Simulation summary

With r²SCAN + T-matrix and Boltzmann transport, we obtain for substitutional lead (Pb_Si) in c-Si (neutral point defects, number density 1·10²⁰ cm⁻³) (remark: this method missed its lab check) a κ_lat at 300 K with the defects modeled as pure mass disorder of 57.5 W m⁻¹ K⁻¹ and a κ_lat at 300 K with the defect modeled as a pure force-constant perturbation of 134 W m⁻¹ K⁻¹.